Simulation summary

[HSE06] PtCoO2 [R-3m]: near-Fermi-level density of states (DOS, window half-width ≈ 0.4 eV) = 0.091 states/eV per atom
[PBEsol] Zn₂SiO₅ [Cm], Cu_Zn defect, 1 in 8: substitution energy = 2.45 eV
[r2SCAN+D3(BJ)-ATM] LaRu2Ga2 [I4/mmm], Pt substituting for Ru, 1 in 10: substitution energy = -1.94 eV
[r²SCAN] CdHgZn6Te8 [Cm]: theoretical E_g = 1.10 eV
[r²SCAN] CrFe2Ni5 [I4/mmm] (remark: doubtful: it relaxed to a cell whose proportions differ from the given one's by over 8%): magnetic moment per atom = 1.66 μ_B/atom
[PBEsol] Al₃CuPd₂La₃ [P31m]: near-Fermi-level density of states (DOS, window half-width ≈ 0.4 eV) = 0.551 states/eV per atom
[r²SCAN] AlCo₄Y [P6̄m2], Pt_Co defect (6-fold site), 1 in 24: lattice parameter a = 5.042 Å, unit-cell parameter c = 3.935 Å, average nearest-neighbor distance at the 6-coordinate dopant site = 2.512 Å, relative variation of the volume per atom = 1.215 %
[PBEsol] SrCeN2 [R-3m], (10-10) surface, 10.4 Å film: work function Φ = 2.87 eV
[PBEsol] CsRbLi2Se2 [P4mm], neutral Se vacancy (site 2 of 2), 48-atom cell, from the pure elements: formation energy E_f = 4.41 eV
[r2SCAN+rVV10] NiCoMo₂Si₂ [R3m]: ΔE_f = -0.05 eV/atom
[PBEsol] Cr₄CuSnSe₈ [I4̄m2], Te_Se defect (next to 3 Cr and 1 Cu), 1 in 16: lattice parameter a = 7.484 Å, unit-cell parameter c = 10.59 Å, average nearest-neighbor distance at the 4-coordinate dopant site = 2.629 Å, relative variation of the volume per atom = 1.351 %
[HSE06] NbZrHf₂N₄ [Pmm2], neutral V_Hf defect (site 1 of 2), 32-atom cell, from the pure elements (remark: doubtful: it includes the strain energy of another functional's geometry): formation energy E_f = 2.23 eV
[PBEsol] Ru₄WTi₅ [P4/mmm], neutral V_W defect, 40-atom cell, from the pure elements: formation energy E_f = 1.91 eV
[PBEsol+DMFT] MoCoNi [P3m1]: theoretical E_g = 0.00 eV
[HSE06] Zn₂SrAs₂ [I4/mmm], (101) surface plane, 11.5 Å film: theoretical E_g = 1.35 eV
[mBEEF] Al₃Ag₄ [Cm]: near-Fermi-level density of states (DOS, window half-width ≈ 0.2 eV) = 0.300 states/eV per atom
[HISS] Si₈CGe₇ [Pm], Ga_Si defect (site 3 of 8), 1 in 16: near-Fermi-level density of states (DOS, window half-width ≈ 0.4 eV) = 0.105 states/eV per atom
[r²SCAN] Ga₂Pd₆Sc [C2/m], (100) surface plane, 7.6 Å film: surface energy σ = 1.45 J/m²
[r²SCAN] PbCs₂F₆ [P3̄m1], neutral V_Cs defect, 27-atom cell: average outward movement of the atoms coordinating the defect site = 0.084 Å, largest host-atom relaxation distance = 0.135 Å
[PBEsol] UWC2 [Pnma]: cell volume per atom = 12.2 Å³/atom
[r²SCAN] Sn₅La₂ [P2/m], neutral V_Sn defect (site 2 of 6), 28-atom cell: average outward movement of the atoms coordinating the defect site = -0.054 Å, largest host-atom relaxation distance = 0.221 Å
[HSE06] ε-SnCu₃ [Pmmn], (001) surface plane, 4.8 Å film (remark: doubtful): near-Fermi-level density of states (DOS, window half-width ≈ 0.2 eV) = 0.241 states/eV per atom
[PBEsol] Al₄Pt₃IrCa₂ [P4̄m2], neutral Alᵢ defect, 30-atom cell, from the pure elements: formation energy E_f = 1.94 eV
[r²SCAN] Ga₃FeSc₄ [P4/mmm], (110) surface plane, 6.8 Å film: average nearest-neighbor distance = 2.796 Å, distance between the top and bottom atomic planes of the slab = 4.895 Å, minimum nearest-neighbour distance = 2.554 Å